{"formula": "InGa₅Te₃Se₃", "sg": "Cm", "xc": "PET-OMat-S+D3(BJ) (machine-learned potential)", "remark": "without LO-TO splitting", "highest phonon wavenumber at q = 0 (without LO–TO splitting) [cm⁻¹]": 281}
{"formula": "LiVSe₂", "sg": "R3m", "case": "(0001) biaxial strain, ε = +1.5%", "xc": "mBJ", "m_e* [m_e]": 0.92}
{"formula": "Sc₅Pt₄Sn", "sg": "P4/mmm", "case": "uniaxial strain ∥ [100]: +1.6%", "xc": "PBEsol", "remark": "doubtful: the k-mesh, or the interpolation on it, may be too coarse", "mean atomic volume [Å3/atom]": 18.3}
{"formula": "W2Pt3", "sg": "I4/mmm", "case": "on the lattice of V2Pt3", "xc": "r2SCAN", "electronic DOS in a window of about ±0.2 eV centered on the Fermi energy [states/eV per atom]": 0.743}
{"formula": "Zr₃Ta₅N₆", "sg": "C2/m", "xc": "HSE12+SOC", "electronic DOS in a window of about ±0.4 eV centered on the Fermi energy [states/eV per atom]": 0.295}
{"formula": "PbSiP₂", "sg": "I4̄2d", "xc": "LDA", "remark": "doubtful: the gap is so narrow that the bands may be crossed or inverted", "calculated lowest direct band-gap energy E_dir [eV]": 0.241}
{"formula": "Cu₃Al₂GaSe₆", "sg": "C2", "xc": "rVV10", "remark": "without LO-TO splitting", "highest phonon wavenumber at q = 0 (without LO–TO splitting) [cm⁻¹]": 341}
{"formula": "Mn2MoN", "sg": "R3m", "case": "+1% biaxial strain in the (11-20) plane", "xc": "PBEsol+DMFT", "calculated electronic band gap [eV]": 0.00}
{"formula": "Ga5N3As2", "sg": "Cm", "xc": "PBEsol", "formation energy [eV atom⁻¹]": -0.27}
{"formula": "SnCl₃Br", "sg": "Pmn2₁", "case": "under 0.5 GPa", "xc": "r2SCAN+D3(BJ)", "directionally averaged hole effective mass (harmonic mean) [m_e]": 1.792}
{"formula": "AuCu₂GaS₄", "sg": "I4̄2m", "xc": "PET-OMat-S (machine-learned potential)", "modulus of rigidity (Hill average) [GPa]": 17.04, "Young's modulus E in the Hill approximation [GPa]": 47.56, "c11 [GPa]": 88.61, "c12 [GPa]": 74.89, "c13 [GPa]": 68.16, "c33 [GPa]": 85.45}
{"formula": "BaMgGa₄", "sg": "P6/mmm", "xc": "PET-OMAD-S (machine-learned potential)", "formation energy [eV atom⁻¹]": -0.35}
{"formula": "Zr₈Ir₅RhPd₂", "sg": "Cm", "xc": "HSE06", "electronic DOS in a window of about ±0.4 eV centered on the Fermi energy [states/eV per atom]": 0.551}
{"formula": "MoCo₄Al₅", "sg": "P4/mmm", "xc": "LAK", "remark": "doubtful: it includes the strain energy of another functional's geometry", "formation energy [eV atom⁻¹]": -0.35}
{"formula": "Nb2GeSe2", "sg": "R-3m", "case": "-1.2% uniaxial strain along [1-100]", "xc": "r2SCAN+D3(BJ)", "average strain perpendicular to the loading direction [%]": 0.403}
{"formula": "TiWAl₁₀", "sg": "P312", "case": "(0001) biaxial strain, ε = +1%", "xc": "rVV10", "remark": "doubtful", "total magnetic moment per atom [μB/atom]": 0.00}